| crystal | symmetry | system | functional | result |
|---|---|---|---|---|
| D011 NiAl3 | - | (011) surface, treated as non-magnetic | r2SCAN | surface energy γ 1.39 J m-2 |
| In3GaSb4 | No. 121 | - | HSE06 | computed minimum vertical gap between the valence and conduction bands 0.43 eV |
| Ag2HgTeBr2 | No. 36 | - | r2SCAN+rVV10 | E_form -0.34 eV atom⁻¹ |
| NaPb2S3 | Immm | - | r2SCAN | V/N 24.3 Å³/atom |
| Ti3P | No. 86 | - | r2SCAN | net spin moment 0.00 μ_B/atom |
| BaZrSi3O9 | P-6c2 | - | r2SCAN | V/N 14.3 Å³/atom |
| MnSn(PO4)2 | No. 11 | - | r2SCAN+U | rigidity modulus 38 GPa; tensile modulus 89 GPa |
| MgAl10O16 | No. 160 | - | r2SCAN | rigidity modulus 113 GPa; tensile modulus 287 GPa |